DFT results

Cs2HgC2O6 (C2/m) | DFT (r2SCAN) | energy above hull 13 meV/atom | cohesive energy 4.60 eV/atom | density 4.78 g/cm³ | formation energy with spin-orbit coupling -1.493 eV/atom